Computed values

According to DFT (PBEsol), the (11-20) surface plane of hexagonal GaAuCr4C2 in P-6m2 (film thickness 5.7 Å) has an E_vac − EF of 4.4 eV. At the HSE06+D3(BJ) level, chlorine incorporated on the selenium sublattice (Cl_{Se}) (site 1 of 4) in 4Ha-tantalum(IV) selenide (1 out of 24) (remark: doubtful: it includes the strain energy of another functional's geometry) shows a substitution energy E_sub of -0.7 eV. At the r2SCAN+D3(BJ)+SOC level, Ti3AuAl2 in Cmmm shows a density of states within about 0.2 eV of the Fermi energy of 0.930 states/eV per atom. According to MACE-MPA-0 (machine-learned potential), Ba2PtNi in R3m has a frequency of the lowest Γ-point optical mode (negative values denote imaginary frequencies) of 47.79 cm^-1. At the r2SCAN+D3(BJ) level, a neutral barium vacancy (V_{Ba}) (12-fold site) in monoclinic Sn3Al2Ba3 in P2_1/m (supercell size: 32 atoms, reference: pure elements) (remark: doubtful: it includes the strain energy of another functional's geometry) shows a ΔEf of 2.6 eV. According to r2SCAN meta-GGA, orthorhombic Ge2Si in C222_1 has a unit-cell edge length a of 8.270 Å, a lattice parameter b of 8.299 Å and a lattice constant c of 6.975 Å. According to SevenNet-0 (machine-learned potential), In3AlGaP5 in C2221 has a polycrystalline longitudinal sound velocity of 4.970 km s⁻¹, an aggregate shear-wave velocity VS of 2.638 km s⁻¹ and a ΘD (elastic) of 304.4 K. According to r2SCAN meta-GGA, the (010) surface of YCuSTe in P21/c (11.0 Å film) has a surface energy γ of 0.8 J/m2. According to r2SCAN+rVV10, tetragonal InPd14Sb in P4/mmm has a density of states within about 0.4 eV of the Fermi energy of 1.043 states/eV per atom. According to DFT (PBEsol), hexagonal GaZnTa4C2 in P-6m2 has a K0 of 200 GPa. At the HSEsol level, the (10-10) surface plane of hexagonal BiAgCa in P6_3mc (film thickness 8.3 Å) shows a theoretical lowest direct bandgap of 0.406 eV. According to DFT (PBEsol), the (100) surface plane of orthorhombic IrCr in Pmma (film thickness 10.4 Å) has a ⟨dNN⟩ of 2.475 Å, a vertical distance between the film's topmost and bottommost nuclei of 8.267 Å and a shortest interatomic contact of 2.421 Å.